* rhombohedral Mg4AuZn3 (space group R-3m): PBEsol (remark: without LO-TO splitting) highest Γ-point phonon frequency 249 cm^-1
* hexagonal LiBaBi (space group P63/mmc): PBEsol (remark: without LO-TO splitting) highest Γ-point phonon frequency 320 cm^-1
* tetragonal W2Rh3Zn (space group P4/mmm): PBEsol (remark: without LO-TO splitting) highest Γ-point phonon frequency 239 cm^-1
* TiAlV2C4 (space group C2/m): MACE-MPA-0 (machine-learned potential) (remark: without LO-TO splitting) highest Γ-point phonon frequency 688 cm^-1
* orthorhombic BaSn2O3 (space group Imma): PBEsol (remark: without LO-TO splitting) highest Γ-point phonon frequency 577 cm^-1
* monoclinic Hf3ZrS2Se6 (space group Pm): rVV10 (remark: without LO-TO splitting) highest Γ-point phonon frequency 289 cm^-1
* RuRh2NiAl4 (space group P4mm): SevenNet-0 (machine-learned potential) (remark: without LO-TO splitting) highest Γ-point phonon frequency 372 cm^-1
* trigonal CsRbPtC2 (space group P3m1): PBEsol (remark: without LO-TO splitting) highest Γ-point phonon frequency 1794 cm^-1
* monoclinic Pd8Cu3 (space group C2/m): MEAM (force field) (remark: without LO-TO splitting) highest Γ-point phonon frequency 214 cm^-1
* tetragonal BaSr2Sc2O6 (space group I4/mmm): rigid-ion Morse (force field) (remark: without LO-TO splitting) highest Γ-point phonon frequency 752 cm^-1
* tetragonal Ta5WRu4 (space group P4/mmm): PBEsol (remark: without LO-TO splitting) highest Γ-point phonon frequency 200 cm^-1
* orthorhombic Ca2Pd2Cu (space group Fdd2): SevenNet-0 (machine-learned potential) (remark: without LO-TO splitting) highest Γ-point phonon frequency 244 cm^-1
* Ag2Cu3Al8 (space group Cmmm): PBEsol (remark: without LO-TO splitting) highest Γ-point phonon frequency 331 cm^-1
* monoclinic CdSn2I6 (space group C2/m): PET-OMAD-S+D3(BJ) (machine-learned potential) (remark: without LO-TO splitting) highest Γ-point phonon frequency 145 cm^-1
* monoclinic BaSrRhO3 (space group C2/m): PBEsol (remark: without LO-TO splitting) highest Γ-point phonon frequency 731 cm^-1
* trigonal SrLa2 (space group P-3m1): PBEsol (remark: without LO-TO splitting) highest Γ-point phonon frequency 98 cm^-1